Computed values

LDA predicts that SrCaIr2Fe2Ge4 (space group C222, No. 21) (remark: doubtful: it includes the strain energy of another functional's geometry) has a ΔE_mix vs. I-4m2 CaIrFeGe2 and I-4m2 SrIrFeGe2 of 4.433 meV atom⁻¹.